DFT results

InZr4GeN2 (P-6m2), Va_In× center, simulation box of 32 atoms
functional: r2SCAN+D3(BJ)
N(E) within ~0.4 eV of E_F: 0.462 states/eV per atom

Ir2Ti2SiGe (Pmn2_1)
functional: r2SCAN+D3(BJ)
N(E) within ~0.4 eV of E_F: 0.627 states/eV per atom

Ni2ZrSi2 (I4/mmm), Sb_Si center, site fraction 1/10
functional: optPBE-vdW
N(E) within ~0.4 eV of E_F: 0.587 states/eV per atom

Cr4La2SiGe3C2 (I4mm)
functional: DFT-PBEsol
N(E) within ~0.4 eV of E_F: 0.717 states/eV per atom
spin polarization ratio near the Fermi energy: 4.69 %
highest spin magnetic moment among all atomic sites: 0.445 Bohr magnetons
alloy formation enthalpy from the P4/mmm parent compounds LaCr2Si2C and LaCr2Ge2C: 0.150 meV/atom